Compound; Symmetry; measured; Theory; Result
Hf2Ni2Sn; P3m1; -; r2SCAN; "maximum magnetic moment on an individual atom 0.44 μ_B; magnetization 0.00 T; absolute DOS spin polarization at E_F 0.0 %; E(lowest non-FM order) − E(FM) -4.8 meV per magnetic atom"
manganese antimony nitride (Mn3SbN); P-4m2; Mn3SbN (T1 tetragonal (c/a > 1), P4/mmm): ordered moment = 4.3 μB (for Mn, Mn(I,II) sites, total moment, neutron diffraction); r2SCAN; "maximum magnetic moment on an individual atom 3.78 μ_B; magnetization 0.00 T; absolute DOS spin polarization at E_F 0.0 %; E(lowest non-FM order) − E(FM) -337.7 meV per magnetic atom"
C2NaSc2Ta; P6_3/mmc; -; r2SCAN; "maximum magnetic moment on an individual atom 0.08 μ_B; magnetization 0.07 T; absolute DOS spin polarization at E_F 27 %; E(lowest non-FM order) − E(FM) 2 meV per magnetic atom"
CrF4Mg; Cc; -; r2SCAN+U; "maximum magnetic moment on an individual atom 3.10 μ_B; magnetization 0.00 T; E(lowest non-FM order) − E(FM) -0.6 meV per magnetic atom"
Co4MnP; P4/nmm; -; r2SCAN; "maximum magnetic moment on an individual atom 3.28 μ_B; magnetization 1.74 T; absolute DOS spin polarization at E_F 32 %; E(lowest non-FM order) − E(FM) 90 meV per magnetic atom"
MnNaO6Si2 pyroxene; -; -; r2SCAN; "maximum magnetic moment on an individual atom 3.27 μ_B; magnetization 0.44 T; E(lowest non-FM order) − E(FM) 1 meV per magnetic atom"
CsCo2O(BO3); P-62c; -; r2SCAN; "maximum magnetic moment on an individual atom 2.31 μ_B; magnetization 0.00 T; E(lowest non-FM order) − E(FM) -57 meV per magnetic atom"
MnOs; P63/mmc; -; PBE; "maximum magnetic moment on an individual atom 2.12 μ_B; magnetization 0.00 T; absolute DOS spin polarization at E_F 0.0 %; E(lowest non-FM order) − E(FM) -96.4 meV per magnetic atom"